DFT results

formula  system  theory  remark  ε(+1/-1) − E_VBM (orthorhombic HfO₂) [eV]
interstitial H near the interface of orthorhombic HfO2(100) on amorphous SiO2  6.1 Å into the orthorhombic HfO2 from interface 2, bonded to 1 O at charge +1, bonded to 2 Hf at charge -1  r²SCAN  one site in one model; its depth differs with its charge; the same calculation in HSE06 missed its lab check  3.16